First-principles data

r2SCAN on r2SCAN+rVV10 geometries run on adsorbate-free Cu (111) facet, surface Cu atom (bonded to 9 Cu, and to Cl of the adsorbate; level with the adsorbate-free surface's top heavy atom) beside intact adsorbed BCl2, coverage = 1.14/nm2 finished: Bader charge of Cu (ground state) = 0.11 e, Bader charge of Cu (with the core hole, counting its charge) = 0.60 e
r²SCAN run on GaN, As atom occupying a Ga lattice site, net magnetization 0 μB (q = +2), 1 μB (q = +1) (remark: one charge is never the lowest (negative U); from an extrapolated curve; such values missed their lab check) finished: relaxation energy (charge +1, from the geometry of charge +2) = 0.89 eV, Huang Rhys factor (charge +1, from the geometry of charge +2) = 19
transition-state theory on optB88-vdW//r2SCAN+rVV10 run on bare (0001) face of ruthenium, reaction [C5H14NSi]* + Hf(MeCp)2Me(OMe) → Me* + [C5H14NSi]Hf(MeCp)2(OMe)* (Hf(MeCp)2Me(OMe) = methoxo(methyl)bis(methylcyclopentadienyl)hafnium) at a full inhibitor layer of (dimethylamino)trimethylsilane (bound by SiMe3(NMe2) → SiC5H14N* + ½ H2; 1.9 per nm²), 10 Pa gas pressure, 1.57 nm² cell (remark: not checked against measurements; from a constrained structure, not a true saddle; with estimated vibrations) finished: log10 of the rate constant of the reaction from the adsorbed state in s⁻¹ (250 °C) = -11.0
RPBE-D3//r2SCAN+rVV10 run on SiH₃/Si(100) adsorption system, bare p(2×2) substrate with buckled dimers, coverage 0.85 per nm², reacted: split into SiH (on Si) and 2 × H (on Si), 2 Si-H bonds opened (remark: the same calculation in r2SCAN+rVV10 missed its lab check; other products may be lower) finished: reactive adsorption energy from the gas (negative if exothermic) = -3.17 eV
r2SCAN+rVV10 run on zb-AlN:Mg,Ti with Mg on 4.17% and Ti on 4.17% of cation sites, fully relaxed, single Al₄₄Mg₂Ti₂N₄₈ SQS finished: volume per cation site = 21.12 Å³
PBE0-D3(BJ) run on the gas-phase reaction Bi(NMe2)3 → BiH(NMe2)2 + MeN=CH2 finished: magnitude of the transition state's imaginary frequency = 142 cm-1, C-H distance in the transition state (breaking bond) = 1.295 Å, Bi-N distance in the transition state (breaking bond) = 2.872 Å, Bi-H distance in the transition state (forming bond) = 2.122 Å
transition-state theory on r2SCAN+rVV10 run on amorphous SiO2 with 4.1 OH per nm², trichloro(cyclopentadienyl)hafnium adsorbed on a full inhibitor layer of bis(dimethylamino)dimethylsilane (bound by SiMe2(NMe2)2 + H* → SiC4H12N* + C2H7N; 2.1 per nm²), 1.45 nm² cell, gas at 10 Pa (remark: not checked against measurements; one patch of a glass that a learned potential made; the slab has a lower form; with estimated vibrations) finished: log10 of the equilibrium fractional coverage by the intact molecule, ignoring reactions (250 °C) = -7.4
HSE06 (relaxed in HSE06) + transition-state theory with r2SCAN prefactors run on hydrogen interstitial in low-density a-InGaZnO₄ with a density of 4.75 g cm⁻³, 168-atom cell, configuration 6 (remark: a learned potential made the glass; the activation energy is too high, to judge by measurements) finished: activation energy of the defect's diffusivity (charge +1, 100 to 400 °C) = 1.42 eV, log10 of the diffusivity's Arrhenius prefactor in cm²/s (charge +1, 100 to 400 °C) = -1.6
B2GP-PLYP-D3(BJ)//ωB97X-D3(BJ) run on gas-phase ion-pair formation e⁻ + Si(vinyl)Cl2 → Si(vinyl)Cl⁺ + Cl⁻ + e⁻ (remark: not checked against measurements) finished: thermochemical threshold energy at 0 K = 8.14 eV
scalar-relativistic r2SCAN run on isolated neutral Al–Re diatomic system, lowest state found, V(r)/(Z_1Z_2e²/4πε_0r) (remark: not checked against measurements) finished: screening function (0.25 Å apart) = 0.163, screening function (0.3 Å apart) = 0.125, screening function (0.35 Å apart) = 0.0973, screening function (0.4 Å apart) = 0.0774, screening function (0.45 Å apart) = 0.0622, screening function (0.5 Å apart) = 0.0500
r2SCAN + transition-state theory with r2SCAN vibrations run on Ti adatom on the mixed Si/Ti-terminated TiSi(010) surface (FeB structure), bulk-terminated surface (remark: this method missed its lab check on pure metals' adatoms; its lowest form is Ti on Si's site plus Si adatom; may not be converged with the cell's size; uses lower magnetic states in which it wasn't relaxed; this ideal face wouldn't be stable in equilibrium) finished: log10 of the defect's own diffusion coefficient in cm²/s at 300 °C (along [001]) = -16.7, log10 of the surface mass-transport diffusivity δD in cm³/s at 100 °C (along [001], stoichiometric crystal) = -46.2, log10 of the surface mass-transport diffusivity δD in cm³/s at 300 °C (along [001], stoichiometric crystal) = -32.9, log10 of the surface mass-transport diffusivity δD in cm³/s at 400 °C (along [001], stoichiometric crystal) = -29.3
HSE06 at r2SCAN's lattice run on monoclinic HfO2 (space group P21/c), N on O's site next to interstitial H, charge 0, at a 3-fold site of O, C1 symmetry, local vibrational mode: the highest of 2, mainly a stretch of N-H finished: harmonic wavenumber = 3421 cm-1
PBE0-D3(BJ)//ωB97X-D3(BJ) run on gas-phase dissociative ionization e⁻ + SiF2(NMe2) → SiF(NMe2) + F⁺ + 2 e⁻ (remark: not checked against measurements) finished: thermochemical threshold energy at 0 K = 21.91 eV
rev-vdW-DF2 run on Co/Si-terminated CoSi(100) with one Co atom 4.3 Å below the surface replaced by B, boron relaxes away from the ideal site finished: height of B above the clean surface's top atoms = -3.96 Å, displacement of B from the lattice site = 0.99 Å, distance from B to the nearest Co = 2.01 Å, distance from B to the nearest Si = 2.06 Å, Bader charge of B = -0.61 e, largest displacement of a host atom = 0.34 Å
harmonic transition-state theory on RPBE//rev-vdW-DF2 run on the reaction CHC(O)CHC(C)O* + O* → CC(O)CHC(C)O* + OH* on Mo(111) finished: log10 of the forward rate constant in s⁻¹ (200 °C, per site at unit coverages) = 2.9, log10 of the forward rate constant in s⁻¹ (300 °C, per site at unit coverages) = 4.7, log10 of the forward rate constant in s⁻¹ (400 °C, per site at unit coverages) = 6.0, log10 of the backward rate constant in s⁻¹ (300 °C, per site at unit coverages) = 10.1
transition-state theory on rev-vdW-DF2//r2SCAN+rVV10 run on a-Si₃N₄ with an areal density of 4.3 per nm² for NH₂ and 4.3 per nm² for NH, butanal adsorbed, 10 Pa gas pressure, 1.16 nm² cell (remark: not checked against measurements; one patch of a glass that a learned potential made; the slab has a lower form) finished: log10 of the equilibrium fractional coverage by the intact molecule, ignoring reactions (250 °C) = -7.6
r²SCAN run on near-interface N-Ga3 dangling bond for Al₂O₃ on GaN(0001), 1.0 Å into the GaN from interface 2, the N face, (000-1), of GaN against Al2O3, total charge 0, reaction: N• + H2 → N-H + H (remark: one path at one site in one model; not checked against measurements) finished: reverse barrier = 0.48 eV
RPBE on r2SCAN geometries run on TiTaN₂ (space group I4₁/amd), vacancy-mediated Ni diffusion, ordered alloy, substitutional on the N site, paired with a N vacancy (remark: not checked against measurements) finished: solute-vacancy binding energy (positive if they attract) = 0.37 eV
HISS run on near-interface hydrogen interstitial in Al₂O₃/4H-SiC(0001), 1.2 Å into the amorphous Al2O3 from interface 1, the Si face, (0001), of 4H-SiC against Al2O3, bonded to 1 O at charge +1, bonded to 2 Al at charge -1, Fermi level at the VBM of 4H-SiC, against H2 molecules (remark: one site in one model; includes a wider rearrangement of the stack; its depth differs with its charge; not checked against measurements) finished: formation energy (charge -1) = 3.16 eV
PBEsol ΔSCF on r2SCAN+rVV10 geometries run on clean RuAl(110) slab, F atom (bonded to C; one of 3 alike) of intact adsorbed CF3COOH, coverage = 1.00/nm2 (remark: its lab check passed, but had no case like this) finished: core-level F 1s binding energy (from the Fermi level, calibrated to one measured line) = 687.73 eV
r2SCAN+rVV10 run on one Al atom on free-standing monolayer 1H-MoSe2 with one Mo vacancy, where it lands, in a periodic sheet of 80 atoms finished: highest filled level relative to the vacuum (on the atom's side) = -5.48 eV, lowest empty level relative to the vacuum (on the atom's side) = -4.86 eV
transition-state theory on CCSD(T)//PBE0-D3(BJ) run on gas-phase reaction SeH(NHtBu) → Se + tBuNH2 (remark: not checked against measurements; the products need a change of spin) finished: log10 of the high-pressure rate constant in s⁻¹ (200 °C) = -2.4, log10 of the high-pressure rate constant in s⁻¹ (300 °C) = 0.4, log10 of the high-pressure rate constant in s⁻¹ (400 °C) = 2.3
ωB97M-V/C-PCM//B3LYP-D4 run on the aqueous cleavage of the Si-Si bond of SiH(GeH3)(SiH3)-SiH3 (a cluster model of SiGe) by water, 3 further explicit waters, in pure water, direct path with no adduct (remark: this method missed its lab check; the change with temperature is unreliable) finished: log10 of the Eyring rate per bond in s⁻¹ (80 °C, in pure water) = -11.2, log10 of the Eyring rate per bond in s⁻¹ (160 °C, in pure water) = -8.2
transition-state theory on optB88-vdW//r2SCAN+rVV10 run on bare (110) face of tungsten, reaction Mo(CO)6 → Mo(CO)5* + CO* at a full inhibitor layer of trimethoxy(propyl)silane (bound by Si(nPr)(OMe)3 → SiC5H13O2* + CH2O* + ½ H2; 2.0 per nm²), less one molecule per cell,, 10 Pa gas pressure, 1.48 nm² cell (remark: not checked against measurements; from a constrained structure, not a true saddle; the reference layer relaxed to a lower form; with estimated vibrations) finished: log10 of the net rate per site in s⁻¹, ignoring competing reactions (150 °C) = 4.2, log10 of the net rate per site in s⁻¹, ignoring competing reactions (250 °C) = 4.2, log10 of the net rate per site in s⁻¹, ignoring competing reactions (350 °C) = 4.1
r²SCAN run on oxygen vacancy near the a-ZrO₂/a-Al₂O₃ interface, distance to interface 2 = 4.1 Å, in a-ZrO₂, Zr coordination number 3 (remark: one site in one model; a metastable level in HSE06; the glass itself may hold the carrier; not converged with the cell's size; the same calculation in HSE06 missed its lab check) finished: transition level above valence band of amorphous ZrO2 (+1/0) = 3.54 eV
PBEsol ΔSCF on r2SCAN+rVV10 geometries run on adsorbate-free Ir (111) facet, Cl atom (bonded to 3 Ir of the surface) of reacted SiMeCl3 (split into CH3Cl2Si (on Ir) and Cl (on Ir)), coverage = 0.98/nm2 (remark: its lab check passed, but had no case like this; other products may be lower) finished: core-level Cl 2p3/2 binding energy (from the Fermi level, calibrated to one measured line) = 198.88 eV
HSE06 on r2SCAN geometries run on a-InGaZnO (In:Ga:Zn = 1:1:2), Zn atom (bonded to 3 O; to 4 O without the defect; 1.98 Å from the defect) at an O vacancy (charge 0; the missing O was bonded to 1 Ga and 2 Zn; nearest metals Ga at 1.5 Å, Zn at 1.6 Å, Zn at 2.0 Å, Zn at 3.5 Å and Zn at 3.6 Å) (remark: such values missed their lab check; a learned potential made the glass) finished: quadrupole coupling C_Q of ⁶⁷Zn = -19.4 MHz
ωB97X-D3(BJ) run on gaseous guan⁺, singlet, rearranged, cation of: the neutral radical of the N,N'-diisopropyl-2-dimethylamidoguanidinato ligand finished: zero-point energy = 7.924 eV